Calculated properties

Crystal; Case; Method; Remark; Result
the aqueous oxidation of the Ge-Ge bond of GeH(GeH3)2-GeH3 (a cluster model of germanium) by H2SO5; 3 further explicit waters, etchant at 1 mol/L, its parts already together, one-step oxidation; ωB97M-V/SMD//B3LYP-D4; "this method missed its lab check; probably too high, as this functional overestimates saddles with a long O-O bond"; electronic energy of the transition state relative to the separated reactants (2 Ge-O bonds form, Ge-Ge breaks and O-O breaks) 93.4 kJ/mol
HCl-assisted oxidation by H2O2 in water of the Ge-Si bond in a GeH2(SiH3)-SiH3 cluster representing SiGe; one-step oxidation by 1 molar preassociated etchant with 3 added explicit waters; ωB97M-V/SMD//B3LYP-D4; this method missed its lab check; electronic energy of the transition state relative to the separated reactants (Ge-O forms, Si-O forms, Ge-Si breaks, O-O breaks and 2 H transfers) 81.9 kJ/mol